Ga2Cu4Ba3 (space group C2/m) by r2SCAN meta-GGA -> distance between the nearest copper and gallium atoms 2.43 Å, distance between nearest copper atoms 2.48 Å, distance between the nearest barium and copper atoms 3.19 Å
Ga2Ca2SrSi2 (space group Immm) by r2SCAN meta-GGA -> lightness (L*) 71, a* (CIELAB colour) -1, yellowness (b*) 0.00, metric chroma C*ab 2
CsAsSe3 (space group P21) by r2SCAN+rVV10 -> effective mass of electrons at an angle of 20° to the normal of the (100) plane 0.47 m_0, electron effective mass along [010] 0.62 m_0, effective electron mass at 20° to the c direction 1.3 m_0
In2Mg2Ca (space group I4/mmm) by r2SCAN meta-GGA (remark: elastically unstable) -> elastic constant C11 32.3 GPa, elastic constant C12 55.5 GPa, elastic constant C13 25.9 GPa, elastic constant C33 93.1 GPa, elastic constant C44 29.3 GPa, elastic constant C66 26.6 GPa
BiAg4Sb (space group F-43m) by r2SCAN meta-GGA -> unscreened Drude ħω_p 5.72 eV, first (lowest) plasmon energy 11.75 eV, LSPR quality factor −ε′/ε″ (λ = 633 nm) 0.57, solar-weighted absorptance of an optically thick sample 32 %, VLT (10 nm film) 20 %, absorptive part ε2 of the interband dielectric function averaged from 800 to 2500 nm 40
HgC4N2H4Br2 (space group C2/m) by r2SCAN+rVV10 -> Hg 5d orbital occupancy per atom 10, centroid of the occupied Hg 5d PDOS (E_VBM = 0) -5.53 eV, C 2p orbital occupancy per atom 2.4, centroid of the occupied C 2p PDOS (E_VBM = 0) -5.47 eV, N 2p orbital occupancy per atom 3.2, centroid of the occupied N 2p PDOS (E_VBM = 0) -4.65 eV
Zn4Pt3Ir (space group P4/mmm) by r2SCAN meta-GGA -> ΔHf -0.51 eV/atom
AuNpO2(TeO3)2 (space group C2/m) by r2SCAN+rVV10 -> calculated band-gap energy 0.37 eV